First-principles data

amorphous In-Ga oxide (In:Ga = 1:1), O atom (bonded to 3 Ga; 3.12 Å from the defect) at an O vacancy (charge 0; the missing O was bonded to 1 In and 2 Ga; nearest metals Ga at 1.5 Å, In at 1.6 Å, Ga at 2.6 Å, Ga at 3.3 Å and In at 3.4 Å) by HSE06 on r2SCAN geometries (remark: such values missed their lab check; a learned potential made the glass) → nuclear quadrupole coupling constant C_Q of ¹⁷O 4.86 MHz
clean Al(111), reaction SiHMe3 → SiMe3* + H* (dissociative adsorption), 1.10 nm² cell by r2SCAN+rVV10 → ZPE correction to the activation barrier, relative to the adsorbed state -0.10 eV, ZPE(TS) − ZPE(separated reactants) -0.10 eV, ZPE shift of the initial-state adsorption energy (before reaction) 0.01 eV, ZPE(product) − ZPE(separated reactants) -0.05 eV
cubic TaC (space group No. 225), unsupported Ø 0.79 nm nanowire with [110] axial orientation, made, 14 atoms per repeat, as Ta7C7 by PBEsol on rescaled r2SCAN geometries (remark: functionals differ widely on its moments) → density of states at the Fermi level 0.848 states/(eV atom)
hydroxylated anatase TiO2(001), with 4.7 terminal OH per nm², surface Ti atom (bonded to 6 O; 1.4 Å below the adsorbate-free surface's top heavy atom; one of 2 alike) beside intact adsorbed butanal, coverage 0.78 per nm² by r2SCAN+rVV10 (remark: the real surface's full reconstruction is left out; at best metastable, as a reacted form is lower; a bond of the surface opens) → minimum bond distance r_min(Ti–O) 1.86 angstrom, Ti-O bond length (max) 2.17 angstrom